crystal & symmetry & system & functional & remark & energy relative to the R3 order with 46% unlike pairs [meV/atom] \\
\hline
HfMg₂GeO₆ & No. 146 & R3 order with 23% unlike pairs & rMS-RPBEl & doubtful: it includes the strain energy of another functional's geometry & 60.14 \\